Calculated properties

- rhombohedral lanthanum niobium carbide LaNbC2 (#166), at the lattice parameters of YNbC2: DFT-PBEsol density of states at the Fermi level 0.177 states/eV per atom, mean Fermi velocity 4.812 10⁵ m/s
- rhombohedral ordered In0.125Al0.875 (#166): DFT-r2SCAN density of states at the Fermi level 0.380 states/eV per atom
- trigonal intermetallic NiZnSn2 (#164), -3% equibiaxial strain in (0001): DFT (LDA) density of states at the Fermi level 0.373 states/eV per atom, mean Fermi velocity 9.088 10⁵ m/s, mean in-plane stress, positive in tension -6.470 GPa
- cubic intermetallic Ni2AgSn (#225): DFT-PBE density of states at the Fermi level 0.580 states/eV per atom, mean Fermi velocity 6.091 10⁵ m/s
- YHfZr3AlN2 (P3m1), at 10 GPa: DFT-PBEsol density of states at the Fermi level 0.552 states/eV per atom
- orthorhombic ordered Ta0.5Nb0.5 (#65): WC density of states at the Fermi level 1.382 states/eV per atom, mean Fermi velocity 5.465 10⁵ m/s
- PtIr3GeSi3 (Pm): DFT (LDA) density of states at the Fermi level 0.240 states/eV per atom
- nickel (Ni): DFT-PBE density of states at the Fermi level 1.613 states/eV per atom, mean Fermi velocity 2.975 10⁵ m/s, spin polarisation near the Fermi level -79.43 %, largest spin moment on one atom 0.648 μB [experiment: ordered moment 0.6 μB (fcc, for Ni, 0 K, neutron diffraction)]
- FeCoPtNi (Pmmm): DFT (LDA) density of states at the Fermi level 0.757 states/eV per atom, mean Fermi velocity 3.612 10⁵ m/s, spin polarisation near the Fermi level -22.26 %, largest spin moment on one atom 2.739 μB
- orthorhombic barium zirconium silicide BaZrSi2 (#38): LDA+SOC density of states at the Fermi level 0.622 states/eV per atom, mean Fermi velocity 3.206 10⁵ m/s
- monoclinic Pd3PtGe2Ga2 (#6), at the lattice parameters of Pd3PtGe2Si2: vdW-DF density of states at the Fermi level 0.307 states/eV per atom
- tetragonal intermetallic LaYPt4Ga4 (#99): DFT-PBE (remark: doubtful) density of states at the Fermi level 0.642 states/eV per atom